| formula | space group | case | theory | remark | ⁹¹Zr principal hyperfine coupling constant of smallest magnitude [MHz] | ⁹¹Zr principal hyperfine coupling constant of intermediate magnitude [MHz] | largest-magnitude principal value of the ⁹¹Zr hyperfine tensor [MHz] |
|---|---|---|---|---|---|---|---|
| ordered Hf0.5Zr0.5O2 | Pc | Sc_Hf–Al_Zr center, polar orthorhombic phase, Hf and Zr in alternate (001) planes, charge -1, spin 1/2, about C1 symmetry, nucleus: Zr with 7 O at 2.01 to 2.41 Å, 2.41 Å from the atom with the most spin | HSE06 | this charge is never the stable one; the isotropic part is numerically unsure by about 3 MHz; the isotropic part lacks core polarization | 6.30 | 6.78 | 7.30 |
| baddeleyite (zirconium(IV) oxide) | - | Mg_Zr–C_O center, charge 0, spin 1, on the O site with 3 Zr at a mean 2.09 Å, about C1 symmetry, nucleus: Zr with 6 O at 2.04 to 2.32 Å and 1 C at 2.52 Å, 2.52 Å from the atom with the most spin | HSE06 | the isotropic part is numerically unsure by about 3 MHz; the isotropic part lacks core polarization | -25.2 | -25.5 | -40.7 |